First-principles data

Q: What does M05 give for wurtzite CdO (wurtzite-type initial configuration)?
A: The calculated lowest direct band-gap energy E$_{dir}$ is 2.329 eV.
Measurements on CdO (Fm-3m) find a smallest direct gap of 2.3 eV (approximate).

Q: What does GGA-PBEsol give for Co2 Ni2 Sn1 U1 [Imm2, orthorhombic] (+2.4% biaxial strain parallel to (100))?
A: The mean atomic volume is 14 A^3/atom.

Task: estimate the M06-HF result for C4 Hf1 Si3 [Amm2, orthorhombic] (Imm2 atomic arrangement with 42% mixed pairs).
Answer: E$_{onset}$ (α = 10 μm⁻¹) 7.591 eV, 589 nm reflectivity 15.82 %, refractive index at a wavelength of 589 nm 2.321, Im(ñ) at 589 nm 0.000, refractive index at a wavelength of 193 nm 2.732 and Im(ñ) at 193 nm 0.000

Q: What does RPA@r2SCAN give for Au4 Ca1 Sn1 [F-43m, cubic]?
A: The ΔH$_{f}$ is -0.4 eV/atom.

Q: What does rVV10 give for C$_{8}$H$_{6}$Br$_{2}$N$_{2}$ [Pca2$_{1}$, orthorhombic]?
A: The reciprocal of the direction-averaged inverse hole effective mass is 1.603 m0, the G$_{VRH}$ is 5.63 GPa, the modulus of elasticity (Hill average) is 14.82 GPa and the Poisson's ratio (Hill) is 0.316.

Q: What does MACE-MPA-0 (machine-learned potential) give for Cu6 Ir1 [C2/m, monoclinic] (remark: without LO-TO splitting)?
A: The maximum zone-center phonon frequency (no LO-TO splitting) is 218 cm-1.

Task: estimate the GGA-PBEsol result for Hf1 N4 Ti2 Zr1 [R3m, rhombohedral] (P = 9 GPa).
Answer: mean atomic volume 10 A^3/atom

Q: What does PET-OMat-S (machine-learned potential) give for Al1 Fe5 Si4 [P4/mmm, tetragonal]?
A: The K$_{0}$ is 223 GPa.

Task: estimate the PET-OMAD-S (machine-learned potential) result for Ba1 Cu1 In1 S3 [Cmcm, orthorhombic].
Answer: ΔH$_{f}$ -1.0 eV/atom

Task: estimate the r2SCAN meta-GGA result for In1 Pd6 Te1 [P4/mmm, tetragonal] (under uniaxial strain of +1% in the [110] direction).
Answer: mean transverse strain ε$_{trans}$ -0.364 %

Q: What does optB88-vdW give for Ca2PdAu3In2 [P3m1]?
A: The electronic density of states near the Fermi level (within about 0.2 eV) is 0.477 states/eV per atom.

Q: What does v2-sregTM give for Al1 Cl6 Y1 [C2, monoclinic] (ε$_{biax}$ = +2% in the (001) plane, all other strains zero)?
A: The calculated lowest direct band-gap energy E$_{dir}$ is 4.683 eV.